| crystal | symmetry | case | theory | remark | defect formation energy [eV] |
|---|---|---|---|---|---|
| orthorhombic ordered GaAs0.625Sb0.375 | Pmm2 | neutral missing arsenic atom (v_As) (site 3 of 4), 32-atom supercell, elemental reference states | r²SCAN+rVV10 | - | 3.6 |
| tetragonal Zn2AuRu | P4/mmm | neutral missing zinc atom (v_Zn), 32-atom supercell, elemental reference states | r²SCAN+SOC | doubtful: it includes the strain energy of another functional's geometry | 2.2 |
| CuGaSiSe4 | I-4 | neutral Si vacancy, 35-atom cell, from the pure elements | HSE06 hybrid DFT | doubtful: it includes the strain energy of another functional's geometry | 2.7 |
| HfTa7C8 | P2/m | neutral Hf-on-Ta antisite (site 5 of 5), 32-atom cell, from the pure elements | DFT (PBEsol) | - | -0.8 |